compound	symmetry	system	experimental value	theory	remark	result
InAl3PSb3	Pmm2	-	-	r2SCAN+rVV10	-	hole effective mass (harmonic mean over directions) 0.192 m₀
NbW	Imma	-	-	r2SCAN+rVV10	-	density of states N(E) averaged over approximately E_F ± 0.4 eV 0.694 states/eV per atom
Ag2CuAsS4	I-4	-	-	TASK	-	electron effective mass m* 0.21 m₀
PbTaO3	Pm-3m	-	-	DFT (r2SCAN)	-	mass density 10.87 g cm⁻³; ⟨d_NN⟩ 2.195 Å; unit-cell parameter a 4.054 Å; Ta-site bond length averaged over the 6 nearest neighbours 2.027 Å
HgMoN2	P63mc	-	-	PBEsol+SOC	-	density of states N(E) averaged over approximately E_F ± 0.2 eV 0.209 states/eV per atom
MnRh2Al3	P4/mmm	-	-	DFT (r2SCAN)	-	density of states N(E) averaged over approximately E_F ± 0.2 eV 0.265 states/eV per atom; spin polarization near E_F 6.33 %; maximum site-projected spin moment 2.992 μ_B
Sc6O	P-31m	external pressure of 1 GPa	-	SCAN+rVV10	-	theoretical E_g 0.00 eV
ScSbO4	Cmmm	-	-	DFT (r2SCAN)	-	transverse elastic wave velocity in the polycrystal 4.324 km/s; θ_D^el 628.2 K
MgLa3O	Pm-3m	-	-	SG4	-	modulus of rigidity (Hill average) 34.82 GPa; Young's modulus E in the Hill approximation 87.61 GPa; elastic constant C11 109.5 GPa; elastic constant C12 35.74 GPa; elastic constant C44 33.52 GPa; Poisson's ratio ν_H in the Hill approximation 0.258
Ag4Au2TaNbS8	P-4m2	-	-	DFT (PBEsol)	without LO-TO splitting	maximum zone-center phonon frequency (no LO-TO splitting) 389 1/cm
K3In2Cl5	I4/mmm	-	-	DFT (r2SCAN)	-	volume 31.7 A^3/atom
Sn2Ge3Se6	C2	-	-	DFT (PBEsol)	-	volume 24.0 A^3/atom
BeSe (beryllium selenide)	P42/mnm	-	BeSe (zincblende, F-43m): smallest direct gap = 5.5 eV (direct gap at zone centre)	DFT (PBEsol)	-	theoretical E_g^dir 3.291 eV
TiTe2 (titanium ditelluride)	P63/mmc	-	-	LDA (VWN)	-	density of states N(E) averaged over approximately E_F ± 0.2 eV 0.834 states/eV per atom
Cd3SnSeTe3	P4/mmm	-	-	DFT (PBEsol)	-	frequency of the lowest Γ-point optical mode (negative values denote imaginary frequencies) -39.29 1/cm
NbRuSi	I4mm	-	-	AM05	-	basal-plane ρλ 10.12 10⁻¹⁶ Ω m²; (ρλ)_c 12.85 10⁻¹⁶ Ω m²